Calculated properties

Compound & Symmetry & Case & Functional & Remark & Substitution energy [eV] \\
\hline
trigonal YIrZn & P31m & Sc$_\text{Y}$ center, 1 of 9 replaced & optPBE-vdW & doubtful: it includes the strain energy of another functional's geometry & 0.19 \\
orthorhombic NaLaHf$_{2}$O$_{6}$ & Imm2 & Nb$_\text{Hf}$ center, 1 of 8 replaced & r2SCAN+D3(BJ)-ATM & doubtful: it includes the strain energy of another functional's geometry & 3.22 \\
AgCu3Al6 & P3m1 & Zn substituting for Cu (site 1 of 3), 1 in 12 & r2SCAN & - & 1.10 \\
Ca3LaTi4O12 & Pm & S substituting for O (site 4 of 8), 1 in 24 & r2SCAN & - & 4.55 \\
monoclinic TeSeO$_{4}$ & Cc & Ti$_\text{Se}$ center, 1 of 4 replaced & revTPSS & doubtful: it includes the strain energy of another functional's geometry & -6.51 \\
cubic MgTaRuCo & F$\bar{4}$3m & Rh$_\text{Co}$ center, 1 of 8 replaced & LDA & doubtful: it includes the strain energy of another functional's geometry & -0.88 \\
tetragonal Yb$_{2}$Pd$_{2}$In & P4/mbm & Cd$_\text{In}$ center, 1 of 6 replaced & HSE06 & - & 0.28 \\
tetragonal MgLaPdSi$_{2}$ & I$\bar{4}$m2 & Sn$_\text{Si}$ center, 1 of 10 replaced & optB88-vdW & doubtful: it includes the strain energy of another functional's geometry & 0.53 \\
Heusler TiCo2Al & Fm-3m & Y substituting for Ti, 1 in 8 & r2SCAN+rVV10 & - & 2.20 \\
KZrSe2F & P21/m & I substituting for Se (5-fold site), 1 in 16 & PET-OMAD-S (machine-learned potential) & - & 0.11 \\
TiRh7 & Fm-3m & Mg substituting for Ti, 1 in 4 & PET-OMat-S (machine-learned potential) & - & 1.27 \\
monoclinic Ca$_{2}$RuAg$_{3}$O$_{6}$ & C2/m & Cd$_\text{Ag}$ center (3-fold site), 1 of 9 replaced & GAM & not the ground state; doubtful: it includes the strain energy of another functional's geometry & -0.58 \\
D022 TiAl3 & I4/mmm & Mo substituting for Ti, 1 in 9 & optB88-vdW & doubtful: it includes the strain energy of another functional's geometry & 0.25 \\
monoclinic SrPt$_{3}$ & C2/m & Ag$_\text{Pt}$ center (site 2 of 3), 1 of 27 replaced & PBEsol & - & 0.12 \\
monoclinic W$_{2}$As$_{3}$ & C2/m & Ir$_\text{W}$ center (8-fold site), 1 of 12 replaced & PET-MAD-S 1.6 (machine-learned potential) & - & 0.17 \\
monoclinic HgGa$_{4}$P$_{4}$Se & Cm & Sn$_\text{P}$ center (site 1 of 4), 1 of 12 replaced & LDA & doubtful: it includes the strain energy of another functional's geometry & 1.50 \\
A15 V$_{3}$Co & - & Mn$_\text{V}$ center, 1 of 24 replaced & GAM & doubtful: it includes the strain energy of another functional's geometry & 0.37 \\
α-B & R-3m & Sn substituting for B (6-fold site), 1 in 48 & r2SCAN+rVV10 & - & 7.76 \\
tetragonal Ta$_{3}$CrC$_{4}$ & P4/mmm & Fe$_\text{Cr}$ center, 1 of 4 replaced & SevenNet-l3i5 (machine-learned potential) & - & 0.97 \\
monoclinic ordered PtSSe$_{0.5}$Te$_{0.5}$ & P2$_{1}$/m & Cl$_\text{S}$ center (site 1 of 2), 1 of 8 replaced & r2SCAN+D3(BJ) & - & 0.38 \\
WP2 & Cmc21 & Zr substituting for W, 1 in 12 & LDA & doubtful: it includes the strain energy of another functional's geometry & -0.93 \\
monoclinic La$_{2}$PtCuGe$_{4}$ & C2 & K$_\text{La}$ center (next to 4 Cu, 10 Ge and 1 Pt), 1 of 8 replaced & r2SCAN+SOC & doubtful: it includes the strain energy of another functional's geometry & 2.73 \\
tetragonal Zr$_{5}$Te$_{4}$ & I4/m & Ru$_\text{Zr}$ center (12-fold site), 1 of 15 replaced & r2SCAN & - & 1.14 \\
wurtzite cadmium telluride & - & vanadium substituting for Cd, 1 of 18 replaced & N12 & doubtful: it includes the strain energy of another functional's geometry & 1.82 \\
Y6FeIn2 & P-62m & Ga substituting for In, 1 in 6 & PBEsol & doubtful: this method may have relaxed the cell to another structure than the given one & -0.17 \\
4Hb-tantalum(IV) sulfide & - & Cd$_\text{Ta}$ center (site 2 of 2), 1 of 12 replaced & BEEF-vdW & - & 3.62 \\
ScAuOSe & P21 & Cd substituting for Au (6-fold site), 1 in 8 & mBEEF & doubtful: it includes the strain energy of another functional's geometry & 0.40 \\
trigonal VWTaC$_{3}$ & P3m1 & Cr$_\text{V}$ center, 1 of 4 replaced & PBEsol & - & 1.29 \\
D03 Fe3Ga & Fm-3m & Hg substituting for Ga, 1 in 8 & PBEsol & - & 2.19 \\
silver copper tantalum telluride Ag2CuTaTe4 & P-42m, tetragonal & Cd_Cu defect, 1 in every 4 substituted & r2SCAN & - & 1.07 \\
cubic Ra$_{2}$IrNiO$_{6}$ & Fm$\bar{3}$m & Cu$_\text{Ni}$ center, 1 of 4 replaced & PBEsol & doubtful: the cell's symmetry or starting geometry may have kept it from a lower structure & 0.38 \\
hexagonal MoNiAs & P$\bar{6}$2m & Ge$_\text{As}$ center (3-fold site), 1 of 9 replaced & PET-MAD-S 1.6 (machine-learned potential) & - & 0.03 \\